Simulation summary

We ran r2SCAN+rVV10 on Im-3m Na(111) on Pmmn Cu3Ge(100), fit 4 and found that its interfacial work of separation is 1.17 J m-2, its shortest film–substrate distance is 2.65 Å and its work function of the film minus that of the substrate is -2.26 eV.
We ran r2SCAN+rVV10 on orthorhombic Ag3Sn (001) deposited on orthorhombic ScAlN2 (100) [wurtzite (11-20)] (remark: this method failed a lab check: work of separation) and found that its interfacial work of separation is 1.30 J m-2.
When cubic SrO (100) deposited on orthorhombic Bi2TeO6 (010) is calculated with r2SCAN+rVV10, the interfacial work of separation is 1.55 J m-2, the shortest film–substrate distance is 2.23 Å and the interface dipole is -2.87 eV.
When cubic TiTc (110) deposited on orthorhombic PdSe2 (001) is calculated with r2SCAN+rVV10 (remark: this method failed a lab check: work of separation), the interfacial work of separation is 2.89 J m-2.